Relaxed structures from a DFT study of interstitial H near the interface of HfO2 on Ga-terminated GaAs(001)

They can include metastable forms and reference structures, such as a clean host or a free molecule. Learned potentials proposed many of the starting structures, and made any amorphous part.

A periodic cell (As80Ga96H5Hf76O174, charge +1), relaxed in HSE06:
431
Lattice="11.3358 11.3358 0 -11.3358 11.3358 0 0.2078 -0.655 27.7449" pbc="T T T"
Ga -5.848 8.282 0.221
Ga 5.526 8.346 0.233
Ga -7.956 10.858 0.195
Ga 3.362 10.879 0.214
Ga 8.303 11.709 0.225
Ga -0.272 3.064 0.374
Ga -2.879 11.427 0.433
Ga 5.912 14.022 0.423
Ga -5.421 14.127 0.442
Ga -0.256 14.359 0.371
Ga 2.501 16.872 0.444
Ga 2.52 5.566 0.473
Ga 0.406 8.165 0.588
Ga 0.426 19.509 0.566
Ga -2.65 5.582 0.772
Ga -2.604 16.902 0.785
As 7.202 9.787 1.532
As -4.163 9.676 1.612
As -6.949 12.632 1.62
As -1.399 1.382 1.744
As 4.23 6.902 1.748
As 4.355 12.625 1.663
As -9.641 9.832 1.761
As 1.69 9.821 1.771
As -1.33 12.681 1.808
As 4.204 18.204 1.752
As -4.177 4.144 1.935
As 1.357 4.071 1.898
As 1.347 15.396 1.898
As -1.199 7.026 2.018
As -4.156 15.515 1.97
As -1.189 18.389 2.006
Ga -5.525 11.185 3.086
Ga 0.181 11.233 3.137
Ga 5.811 11.179 3.078
Ga -11.203 11.259 3.074
Ga -8.39 14.004 3.14
Ga -5.631 5.591 3.226
Ga 5.704 5.63 3.243
Ga -2.72 8.475 3.233
Ga 8.596 8.534 3.167
Ga 2.934 13.999 3.162
Ga 2.92 19.677 3.248
Ga -2.74 2.721 3.293
Ga 2.93 8.343 3.257
Ga -2.733 14.037 3.302
Ga 0.117 5.545 3.405
Ga 0.11 16.888 3.395
As -4.167 7.01 4.601
As 7.184 7.05 4.582
As -6.962 9.806 4.567
As 4.379 9.811 4.576
As -1.271 9.873 4.606
As -9.816 12.624 4.57
As -4.169 12.587 4.612
As 1.532 12.626 4.616
As 7.165 12.595 4.604
As -7.012 15.466 4.594
As 4.318 15.462 4.604
As -1.279 21.224 4.577
As -1.35 4.128 4.72
As 1.553 6.975 4.731
As -1.35 15.466 4.716
As 1.549 18.312 4.727
Ga 0.122 2.697 6.042
Ga -5.569 8.416 6.029
Ga 5.772 8.423 6.032
Ga -8.406 11.201 6.001
Ga -2.71 11.241 6.05
Ga 2.948 11.199 6.027
Ga 8.624 11.25 6.036
Ga -5.57 14.056 6.008
Ga 5.768 14.051 6.011
Ga -2.786 16.931 6.048
Ga 0.084 19.768 6.039
Ga 2.964 5.538 6.09
Ga -2.784 5.577 6.065
Ga 0.094 8.42 6.06
Ga 0.115 14.038 6.056
Ga 2.962 16.878 6.091
As 1.526 4.115 7.448
As -1.343 6.996 7.442
As -4.149 9.822 7.433
As 7.194 9.83 7.431
As -6.986 12.635 7.403
As 4.36 12.639 7.423
As -1.341 18.34 7.432
As -1.301 1.313 7.475
As -4.177 4.139 7.481
As -6.963 6.992 7.474
As 4.378 6.989 7.469
As -9.823 9.82 7.473
As 1.519 9.817 7.486
As -1.307 12.651 7.482
As -4.176 15.484 7.467
As 1.524 15.457 7.454
Ga 2.977 2.723 8.838
Ga 0.084 5.546 8.814
Ga 8.577 8.409 8.85
Ga -5.568 11.244 8.841
Ga 2.975 14.063 8.845
Ga 0.082 16.892 8.815
Ga 0.094 -0.103 8.914
Ga -2.72 2.728 8.897
Ga -5.567 5.583 8.915
Ga 5.766 5.58 8.914
Ga -8.406 8.392 8.897
Ga -2.763 8.403 8.855
Ga 2.938 8.386 8.9
Ga 0.092 11.23 8.915
Ga 5.779 11.244 8.852
Ga -2.727 14.072 8.893
As 1.505 6.903 10.247
As 1.582 1.331 10.26
As 4.341 4.139 10.297
As -1.303 4.178 10.294
As -4.154 7.026 10.319
As 7.182 7.029 10.306
As -6.96 9.837 10.281
As -1.397 9.818 10.282
As 4.38 9.835 10.285
As 9.945 9.819 10.284
As -4.163 12.638 10.286
As 7.185 12.632 10.297
As 1.577 12.666 10.259
As -1.311 15.523 10.289
As 4.341 15.484 10.299
As 1.5 18.247 10.253
Ga 0.219 2.794 11.643
Ga 0.022 8.315 11.569
Ga 0.205 14.127 11.632
Ga 0.018 19.653 11.583
Ga 2.895 5.51 11.74
Ga -2.722 5.612 11.706
Ga -8.351 11.272 11.702
Ga 2.977 11.266 11.7
Ga -5.558 14.068 11.701
Ga 5.779 14.069 11.693
Ga 2.898 16.857 11.742
Ga -2.732 16.957 11.702
Ga -5.561 8.462 11.756
Ga 5.781 8.457 11.752
Ga -2.854 11.171 11.773
Ga 8.498 11.167 11.785
As -1.226 1.34 12.904
As -9.817 9.705 12.861
As 1.511 9.7 12.859
As -1.247 12.678 12.893
As 4.339 6.993 13.044
As -4.15 4.211 13.113
As -6.996 7 13.065
As -4.158 15.562 13.112
As -1.358 7.011 13.16
As -6.947 12.701 13.183
As 4.385 12.704 13.172
As 1.522 15.442 13.248
As -1.38 18.354 13.168
As 1.525 4.112 13.268
As -4.273 9.813 13.349
As 7.075 9.801 13.348
Ga -0.169 10.88 14.064
Ga 11.19 10.885 14.086
Ga -2.732 13.977 14.244
Ga -2.718 2.631 14.253
Ga 2.79 8.292 14.384
Ga 2.768 19.621 14.395
Ga 5.574 5.485 14.482
Ga 0.28 5.841 14.513
Ga 5.581 16.802 14.475
Ga 0.265 17.16 14.478
Ga 3.262 14.316 14.643
Ga 3.27 2.979 14.656
Ga -2.626 8.499 14.673
Ga 8.708 8.504 14.717
Ga -5.334 11.659 14.724
Ga 6.021 11.664 14.68
O -1.519 9.953 14.949
O -3.777 12.645 14.921
O 7.606 12.6 14.911
O 9.835 9.955 14.96
O 1.656 6.974 15.081
O 1.606 18.326 15.059
O 4.293 4.386 15.317
O 4.28 15.727 15.304
H 3.356 9.276 15.442
H -8.036 9.288 15.476
O 0.553 11.224 15.732
O -10.74 11.198 15.754
O -2.283 2.972 16.049
O -2.275 14.314 16.034
O -5.376 6.036 16.191
O 5.933 6.1 16.186
O -8.202 13.322 16.162
O 3.11 13.383 16.184
O -0.246 5.446 16.27
O -3.095 7.774 16.343
O -0.21 16.755 16.251
O 8.205 7.808 16.386
O -0.413 8.126 16.491
O -5.49 12.12 16.54
O 5.83 12.185 16.474
O -0.47 19.433 16.508
O -5.844 9.039 16.757
O 5.49 9.128 16.825
Hf -0.858 10.189 16.95
Hf 10.493 10.186 16.958
Hf 1.651 12.256 17.029
Hf -3.495 12.807 17.012
Hf 7.836 12.792 17.013
Hf 1.427 7.029 17.141
Hf -9.645 12.245 17.056
Hf 1.353 18.3 17.124
O 3.426 18.548 17.09
O 0.786 2.764 17.15
O 3.486 7.278 17.177
O 3.322 11.134 17.164
O -2.568 11.152 17.205
O 8.779 11.152 17.209
O 0.764 14.099 17.164
Hf -0.917 3.822 17.283
Hf 4.23 5.266 17.258
O -7.97 11.1 17.312
Hf -0.93 15.163 17.284
Hf 4.221 16.566 17.256
Hf -4.892 7.539 17.448
Hf 6.388 7.586 17.494
O 2.205 5.157 17.638
O 2.196 16.457 17.642
Hf -7.585 9.194 17.74
O 1.698 8.995 17.797
O 1.656 20.284 17.758
Hf -1.589 7.32 17.875
Hf 3.793 9.339 17.867
Hf 4.552 12.723 17.948
Hf -1.639 18.686 17.922
Hf -6.758 12.761 18.011
O 0.048 0.283 18.198
O 0.042 11.609 18.196
O -2.073 5.307 18.3
O -7.271 14.825 18.271
O 4.074 14.809 18.285
O -2.083 16.656 18.288
O -2.169 2.34 18.573
O 6.551 13.305 18.626
O -4.748 13.401 18.596
O -2.147 13.675 18.56
O -6.018 6.114 18.694
O 5.34 6.079 18.711
O -1.042 9.15 18.735
O -1.034 20.503 18.753
Hf 1.981 3.571 18.868
O 0.208 6.943 18.858
O -3.417 7.793 18.882
O 7.89 7.838 18.915
Hf 1.973 14.874 18.863
O 0.181 18.262 18.877
O -8.871 12.894 18.985
O 2.475 12.859 18.97
O -0.075 3.864 19.198
O 4.906 11.177 19.179
O -0.083 15.205 19.2
O -6.381 8.527 19.306
O 5.001 8.471 19.356
O -6.406 11.509 19.488
Hf 0.87 8.962 19.669
Hf 0.885 20.308 19.659
Hf -0.747 1.145 19.848
Hf -0.764 12.48 19.835
O -8.629 10.08 20.043
O 2.524 18.664 20.042
O 2.512 7.327 20.07
O 2.698 10.077 20.058
Hf -1.723 4.704 20.188
Hf -1.728 16.052 20.177
Hf -3.697 13.471 20.305
Hf 7.651 13.461 20.292
O -2.523 11.798 20.418
O 8.829 11.802 20.443
Hf -6.838 6.778 20.526
Hf 4.484 6.776 20.515
O 2.279 4.583 20.615
O 2.241 15.923 20.591
O 0.201 10.743 20.675
O 0.217 22.087 20.666
O -3.64 4.115 20.826
Hf -3.415 8.055 20.822
Hf -6.495 10.015 20.771
Hf 4.857 9.999 20.796
O -3.639 15.478 20.812
Hf 7.918 8.08 20.858
O 0.789 1.878 21.062
O -1.606 2.764 21.09
O -2.092 6.531 21.102
Hf -9.039 11.774 21.124
Hf 2.267 11.763 21.149
O 0.764 13.214 21.062
O -1.639 14.095 21.084
O -2.088 17.883 21.083
O -4.58 9.69 21.25
O 5.005 4.807 21.266
O -4.896 6.807 21.321
O 6.417 6.851 21.32
O 6.759 9.714 21.306
O 4.995 16.118 21.292
O -0.199 5.1 21.545
Hf 1.439 6.387 21.512
O 0.439 8.178 21.527
Hf 1.417 17.73 21.467
O 0.441 19.524 21.508
O -2.098 9.391 21.612
O 9.236 9.414 21.643
O -0.222 16.425 21.557
O 3.469 13.529 21.714
O -4.575 12.5 21.828
O 6.724 12.508 21.801
O -7.84 13.518 21.758
O -6.953 8.337 21.952
O 4.358 8.357 21.956
O 4.115 11.273 22.137
Hf -3.288 10.948 22.246
O -7.242 11.213 22.202
Hf 3.367 15.413 22.234
Hf 3.429 4.082 22.268
Hf 8.062 10.978 22.279
Hf -0.059 3.147 22.444
Hf -4.681 4.974 22.398
Hf -0.109 14.473 22.449
Hf -4.67 16.385 22.361
O 3.189 17.563 22.419
O 3.209 6.227 22.457
Hf -0.291 9.853 22.621
Hf -0.271 21.208 22.62
O -9.739 10.77 22.757
O 1.58 10.757 22.774
Hf -1.32 6.315 23.085
Hf -1.315 17.664 23.085
O 1.652 3.901 23.237
O -1.479 11.511 23.183
O 9.891 11.526 23.177
O 1.61 15.197 23.236
O -3.377 6.243 23.336
O -3.373 17.687 23.305
Hf -6.698 12.743 23.393
Hf 4.684 12.812 23.378
O -5.023 14.491 23.389
O 0.66 6.437 23.543
O 0.67 17.762 23.515
O -1.419 4.256 23.552
O 6.343 14.391 23.57
O -1.465 15.581 23.572
O -1.259 8.322 23.727
O -1.219 19.67 23.734
Hf -7.21 7.637 23.834
Hf 4.133 7.672 23.846
O 0.329 2.004 24.034
O -5.785 5.617 24.04
O 5.542 5.679 24.032
O -3.725 10.253 24.055
O 7.617 10.32 24.096
O 0.237 13.336 24.055
O 3.911 3.414 24.24
O 3.883 14.739 24.19
O 4.315 9.803 24.427
O 2.275 8.312 24.546
O -6.988 9.769 24.452
O -8.372 12.441 24.528
O 2.936 12.456 24.493
O 2.282 19.634 24.524
O -5.326 7.965 24.557
O 6.006 8.048 24.578
Hf -8.938 10.377 24.697
Hf 2.382 10.394 24.715
O 0.117 10.223 24.797
O -5.394 12.139 24.844
O 0.164 21.574 24.784
O 5.845 12.074 24.853
Hf -0.783 0.725 25.139
Hf 1.911 2.939 25.098
Hf -0.833 12.024 25.147
Hf -4.265 13.856 25.085
Hf 1.887 14.233 25.081
O 3.338 6.163 25.248
Hf 7.372 6.597 25.25
O 3.326 17.461 25.211
O -2.205 2.17 25.307
O -1.735 6.299 25.294
Hf -3.96 6.505 25.282
Hf -5.161 9.795 25.278
Hf 6.124 9.916 25.296
Hf 7.115 13.699 25.318
O -1.712 17.647 25.274
Hf 1.383 6.582 25.426
O -2.319 13.435 25.43
O -3.604 15.805 25.405
Hf 1.382 17.906 25.404
O -3.576 4.393 25.524
Hf -1.489 4.25 25.57
O 0.614 4.582 25.595
Hf -1.46 8.753 25.63
Hf -1.497 15.644 25.594
O 0.573 15.917 25.588
Hf -1.427 20.145 25.631
Hf 4.729 4.761 25.695
Hf 4.719 16.021 25.67
O -3.392 8.35 26.108
O 8.001 8.367 26.117
O 0.518 1.81 26.46
O -1.783 10.619 26.531
O 9.581 10.687 26.47
O 0.495 13.094 26.454
O 0.07 7.905 26.567
O -8.856 10.606 26.616
O 2.469 10.638 26.629
O -5.527 14.402 26.591
O 5.721 14.408 26.637
O 3.063 15.205 26.641
O 0.091 19.253 26.553
O 3.12 3.901 26.68
O -5.502 6.219 26.686
O 5.872 6.263 26.695
H -3.122 12.731 27.046
O -6.227 9.257 27.191
O 5.081 9.289 27.179
O 7.292 12.254 27.198
H -3.028 17.151 27.414
H -3.109 5.926 27.501
O 1.773 6.316 27.527
O -3.837 12.229 27.483
O 1.773 17.638 27.507
O -1.302 3.742 27.577
O -1.311 15.015 27.577

A periodic cell (As80Ga96H5Hf76O174, net moment 1 μB), relaxed in HSE06:
431
Lattice="11.3358 11.3358 0 -11.3358 11.3358 0 0.2078 -0.655 27.7449" pbc="T T T"
Ga 5.513 8.329 0.229
Ga -8.028 10.807 0.227
Ga 3.357 10.864 0.206
Ga 8.316 11.697 0.233
Ga -5.905 8.244 0.259
Ga -2.974 11.274 0.291
Ga -0.245 3.045 0.362
Ga 5.92 14.011 0.443
Ga -0.33 14.355 0.375
Ga 2.582 5.507 0.454
Ga 2.479 16.845 0.468
Ga 0.459 8.113 0.582
Ga -6.168 14.761 0.588
Ga 0.391 19.477 0.591
Ga -2.625 5.561 0.766
Ga -2.665 16.913 0.782
As 7.2 9.776 1.534
As -4.157 9.563 1.638
As -6.951 12.577 1.62
As -1.385 1.372 1.746
As -1.48 12.644 1.709
As 4.346 12.613 1.662
As 4.238 6.895 1.761
As -9.688 9.797 1.792
As 1.681 9.81 1.767
As 4.173 18.158 1.788
As 1.389 4.034 1.889
As -4.166 4.139 1.941
As 1.303 15.361 1.901
As -4.2 15.474 1.911
As -1.17 6.996 2.016
As -1.223 18.363 2.023
Ga -5.519 11.119 3.069
Ga -11.218 11.243 3.098
Ga 0.094 11.227 3.062
Ga 5.806 11.168 3.074
Ga -8.384 13.937 3.141
Ga -2.724 8.402 3.25
Ga 8.584 8.526 3.181
Ga 2.905 13.974 3.155
Ga -5.596 16.946 3.24
Ga 5.695 16.895 3.239
Ga -2.732 2.708 3.293
Ga 2.931 8.342 3.256
Ga -2.796 14.003 3.264
Ga 2.897 19.646 3.265
Ga 0.14 5.508 3.392
Ga 0.081 16.859 3.4
As -4.173 6.96 4.625
As 7.175 7.047 4.603
As -6.972 9.771 4.577
As -1.289 9.847 4.591
As 4.374 9.806 4.581
As -9.825 12.599 4.596
As -4.196 12.553 4.607
As 1.477 12.592 4.575
As 7.165 12.583 4.602
As -7.013 15.445 4.577
As 4.299 15.427 4.605
As -1.292 21.209 4.596
As -1.337 4.109 4.723
As 1.559 6.957 4.724
As -1.393 15.427 4.694
As 1.522 18.28 4.737
Ga -5.576 8.384 6.034
Ga 0.091 8.403 6.043
Ga 5.759 8.417 6.042
Ga -8.408 11.171 6.011
Ga -2.722 11.22 6.036
Ga 2.914 11.187 6.003
Ga 8.613 11.239 6.045
Ga -5.585 14.036 6
Ga 0.089 14.015 6.034
Ga 5.757 14.027 6.009
Ga -2.798 16.907 6.044
Ga 0.12 2.678 6.055
Ga -2.782 5.542 6.076
Ga 2.971 5.517 6.079
Ga 2.948 16.851 6.09
Ga 0.071 19.745 6.05
As -1.342 6.981 7.437
As -4.154 9.801 7.429
As 7.182 9.82 7.442
As -6.991 12.616 7.41
As 4.337 12.617 7.409
As 1.506 15.426 7.443
As -1.355 18.314 7.437
As -1.31 1.299 7.486
As -4.185 4.11 7.485
As 1.527 4.105 7.451
As -6.971 6.961 7.476
As 4.371 6.974 7.475
As -9.829 9.794 7.482
As 1.508 9.8 7.481
As -1.317 12.626 7.478
As -4.185 15.461 7.469
Ga 2.973 2.71 8.84
Ga 0.084 5.537 8.815
Ga -2.762 8.389 8.849
Ga -5.567 11.224 8.841
Ga 5.759 11.233 8.849
Ga 2.965 14.044 8.836
Ga 0.077 16.867 8.809
Ga 0.088 -0.123 8.913
Ga -2.729 2.712 8.905
Ga -5.575 5.557 8.918
Ga 5.766 5.566 8.912
Ga -8.405 8.367 8.898
Ga 2.928 8.373 8.9
Ga 8.566 8.39 8.852
Ga 0.087 11.215 8.915
Ga -2.731 14.05 8.891
As 1.503 18.219 10.246
As 1.576 1.315 10.258
As 4.338 4.131 10.298
As -1.313 4.174 10.293
As 1.496 6.897 10.259
As -4.158 7.012 10.306
As 7.178 7.012 10.319
As -6.96 9.818 10.283
As -1.398 9.802 10.287
As 4.371 9.822 10.287
As 9.936 9.801 10.282
As -4.159 12.613 10.291
As 7.167 12.622 10.298
As 1.576 12.652 10.264
As -1.308 15.497 10.291
As 4.332 15.455 10.301
Ga 0.206 2.779 11.63
Ga 0.011 8.304 11.59
Ga 0.216 14.117 11.647
Ga 0.025 19.636 11.562
Ga 2.897 5.508 11.742
Ga -2.734 5.61 11.706
Ga -8.357 11.253 11.698
Ga 2.982 11.261 11.707
Ga -5.559 14.052 11.688
Ga 5.773 14.056 11.71
Ga 2.894 16.831 11.743
Ga -2.721 16.934 11.702
Ga -5.553 8.444 11.754
Ga 5.775 8.451 11.757
Ga -2.843 11.153 11.787
Ga 8.481 11.155 11.774
As -1.246 1.331 12.889
As -9.823 9.685 12.854
As 1.515 9.695 12.864
As -1.228 12.661 12.907
As -6.992 6.976 13.044
As -4.162 4.22 13.118
As 4.341 6.988 13.065
As -4.149 15.529 13.105
As 1.519 4.097 13.249
As -1.389 7.01 13.179
As -6.95 12.692 13.174
As 4.386 12.69 13.195
As -1.349 18.332 13.152
As 7.063 9.803 13.349
As 1.523 15.437 13.276
As -4.262 9.788 13.357
Ga -0.143 10.877 14.098
Ga 11.174 10.872 14.059
Ga -2.727 2.636 14.24
Ga -2.719 13.954 14.255
Ga 2.766 8.272 14.394
Ga 2.8 19.62 14.378
Ga 5.585 5.45 14.464
Ga 0.264 5.817 14.482
Ga 5.58 16.819 14.502
Ga 0.284 17.173 14.521
Ga 3.263 2.975 14.639
Ga -2.627 8.497 14.741
Ga 8.724 8.494 14.65
Ga -5.314 11.657 14.687
Ga 6.006 11.652 14.732
Ga 3.275 14.316 14.666
O 9.823 9.949 14.943
O -3.725 12.586 14.919
O 7.563 12.64 14.917
O -1.5 9.949 14.972
O 1.595 6.992 15.06
O 1.673 18.296 15.081
O 4.277 4.389 15.296
O 4.303 15.717 15.333
H -7.96 9.262 15.433
H 3.298 9.293 15.464
O -10.773 11.221 15.723
O 0.604 11.195 15.763
O -2.267 2.98 16.026
O -2.285 14.304 16.049
O 5.981 6.01 16.178
O -5.396 6.1 16.207
O 3.14 13.322 16.172
O -8.218 13.378 16.179
O -0.201 5.415 16.255
O -0.257 16.788 16.275
O -3.067 19.083 16.312
O -3.131 7.812 16.415
O -0.471 8.093 16.52
O 5.857 12.115 16.547
O -5.502 12.184 16.48
O -0.383 19.47 16.482
O 5.515 9.014 16.708
O -5.834 9.129 16.865
Hf 10.487 10.189 16.946
Hf -0.836 10.184 16.97
Hf -9.674 12.253 17.02
Hf -3.496 12.787 17.024
Hf 7.853 12.808 17.007
Hf 1.351 6.963 17.132
O 3.424 7.204 17.053
Hf 1.699 12.244 17.07
O 0.786 14.1 17.144
Hf 1.452 18.372 17.14
O 0.771 2.757 17.166
O -8.004 11.125 17.156
O -2.552 11.149 17.216
O 8.775 11.148 17.201
O 3.51 18.614 17.201
Hf -0.924 3.826 17.291
Hf 4.229 5.227 17.25
O 3.382 11.103 17.329
Hf -0.919 15.151 17.285
Hf 4.241 16.605 17.279
Hf 6.476 7.525 17.414
Hf -4.948 7.581 17.532
O 2.206 5.12 17.646
O 2.211 16.491 17.626
Hf 3.77 9.181 17.683
O 1.671 8.952 17.757
O 1.719 20.33 17.804
Hf -1.633 7.355 17.948
Hf -7.529 9.352 17.911
Hf -1.565 18.646 17.851
Hf -6.778 12.71 17.958
Hf 4.589 12.78 18.016
O 0.054 0.27 18.186
O 0.052 11.621 18.208
O -2.079 5.321 18.303
O -7.246 14.807 18.277
O 4.067 14.83 18.285
O -2.066 16.646 18.294
O -2.125 2.337 18.544
O -4.782 13.289 18.643
O 6.607 13.431 18.577
O -2.167 13.675 18.571
O 5.322 6.155 18.666
O -1.029 20.479 18.729
O -5.988 6.055 18.75
O 7.943 7.809 18.844
O -1.021 9.174 18.763
O 0.229 18.277 18.848
Hf 1.981 3.536 18.866
O 0.188 6.926 18.884
O -3.441 7.824 18.95
Hf 1.979 14.915 18.866
O -8.837 12.85 18.956
O 2.456 12.909 18.985
O -0.069 3.885 19.194
O -6.431 11.136 19.17
O -0.073 15.2 19.198
O 4.936 8.585 19.282
O -6.31 8.439 19.392
O 4.944 11.585 19.521
Hf 0.914 9.002 19.668
Hf 0.881 20.288 19.671
Hf -0.755 1.144 19.825
Hf -0.741 12.488 19.861
O 2.525 7.36 20.025
O -8.622 10.061 20.049
O 2.706 10.122 20.08
O 2.541 18.669 20.103
Hf -1.716 4.72 20.192
Hf -1.71 16.065 20.187
Hf -3.682 13.479 20.307
Hf 7.652 13.482 20.298
O 8.818 11.806 20.403
Hf 4.496 6.837 20.505
O -2.506 11.819 20.46
O 2.264 4.606 20.572
Hf -6.815 6.745 20.577
O 2.284 15.942 20.605
O 0.203 10.766 20.679
O 0.229 22.084 20.664
Hf 7.956 8.112 20.783
Hf -6.471 9.969 20.814
Hf 4.849 10.066 20.773
O -3.633 15.49 20.781
O -3.616 4.131 20.864
Hf -3.423 8.054 20.894
O 0.798 1.889 21.018
O -1.604 2.756 21.065
O -2.076 6.545 21.116
Hf -9.059 11.759 21.126
O 0.778 13.232 21.083
O -1.621 14.119 21.095
O -2.085 17.892 21.087
O 5.013 4.856 21.233
O 6.78 9.739 21.213
Hf 2.309 11.805 21.163
O 6.455 6.889 21.261
O -4.572 9.704 21.309
O 5.039 16.088 21.344
O -4.892 6.8 21.394
O -0.193 5.095 21.542
Hf 1.427 6.409 21.462
O 0.467 8.213 21.507
Hf 1.461 17.738 21.536
O 0.435 19.511 21.526
O -2.102 9.415 21.644
O 9.258 9.421 21.616
O -0.192 16.452 21.559
O -7.826 13.551 21.67
O -4.625 12.499 21.797
O 6.784 12.554 21.839
O 3.49 13.526 21.756
O 4.395 8.379 21.94
O -6.93 8.345 22.007
O -7.225 11.267 22.121
Hf 3.419 4.108 22.2
O 4.128 11.252 22.223
Hf -3.278 10.971 22.282
Hf 8.065 10.98 22.256
Hf 3.395 15.414 22.264
Hf -4.653 16.415 22.33
Hf -0.061 3.138 22.43
O 3.204 6.258 22.396
Hf -4.65 4.963 22.471
Hf -0.09 14.491 22.468
O 3.237 17.559 22.474
Hf -0.273 9.877 22.622
Hf -0.267 21.209 22.627
O -9.72 10.756 22.761
O 1.593 10.793 22.769
Hf -1.3 6.303 23.102
Hf -1.304 17.691 23.084
O 1.661 3.88 23.198
O -1.47 11.529 23.196
O 9.894 11.521 23.164
O 1.623 15.229 23.246
Hf -6.642 12.807 23.319
O -3.361 17.677 23.309
O -3.356 6.276 23.38
Hf 4.677 12.802 23.431
O -4.931 14.529 23.401
O -1.427 4.231 23.535
O 0.69 6.425 23.505
O 6.339 14.414 23.617
O -1.441 15.618 23.568
O 0.681 17.8 23.557
O -1.206 8.314 23.715
O -1.241 19.689 23.731
Hf 4.136 7.694 23.826
Hf -7.127 7.666 23.917
O 0.339 1.983 24.006
O 5.544 5.706 23.976
O 3.943 3.427 24.148
O -5.765 5.668 24.082
O -3.707 10.249 24.083
O 7.594 10.31 24.05
O 0.269 13.347 24.06
O 3.887 14.757 24.22
O 2.27 8.317 24.516
O -6.942 9.841 24.472
O 4.323 9.79 24.459
O -8.333 12.461 24.472
O 2.947 12.468 24.536
O 6.014 8.043 24.564
O 2.345 19.653 24.571
O -5.294 8.022 24.73
Hf -8.891 10.4 24.708
Hf 2.385 10.396 24.71
O 0.153 10.24 24.772
O -5.374 12.185 24.751
O 0.168 21.562 24.778
O 5.868 12.071 24.885
Hf 1.937 2.921 25.05
Hf -0.77 0.713 25.135
Hf -4.229 13.868 25.131
Hf 1.894 14.257 25.102
O 3.34 6.173 25.194
Hf -0.827 12.047 25.168
O -2.193 2.151 25.305
O -1.658 6.269 25.286
Hf -3.921 6.541 25.345
Hf 7.387 6.607 25.253
Hf 6.147 9.898 25.299
Hf 7.132 13.699 25.345
O 3.368 17.485 25.274
O -1.712 17.678 25.287
Hf 1.391 6.558 25.402
Hf -5.124 9.95 25.367
O -2.272 13.487 25.377
O -3.578 15.828 25.447
Hf 1.424 17.924 25.436
O -3.547 4.392 25.533
Hf -1.463 4.228 25.562
O 0.63 4.561 25.553
Hf 4.738 4.778 25.61
Hf -1.371 8.751 25.623
Hf -1.481 15.653 25.59
O 0.597 15.937 25.599
Hf -1.413 20.134 25.637
Hf 4.75 16.027 25.702
O 7.991 8.398 26.106
O -3.248 8.319 26.172
O 0.529 1.803 26.436
O -1.678 10.6 26.519
O 9.584 10.68 26.467
O 0.487 13.123 26.467
O -5.578 14.447 26.518
O 3.119 3.889 26.6
O 0.144 7.888 26.564
O 2.458 10.626 26.629
O -8.869 10.656 26.622
O 0.107 19.257 26.569
O -5.459 6.179 26.742
O 5.855 6.268 26.664
O 5.737 14.405 26.663
O 3.081 15.207 26.664
O -4.284 11.228 27.046
O -6.369 9.154 27.234
O 5.08 9.278 27.187
O 7.313 12.257 27.221
H -3.064 5.912 27.492
O 1.808 6.255 27.51
H -3.085 17.236 27.469
O 1.764 17.626 27.54
O -1.28 3.719 27.572
O -1.319 15.07 27.578
H -5.003 11.438 27.661
